- Ba$_{3}$CdS$_{4}$ in I$\bar{4}$3m: PBE volume per atom 27.6 A^3/atom
- AcBiTe in I4/mmm: r2SCAN volume per atom 35.7 A^3/atom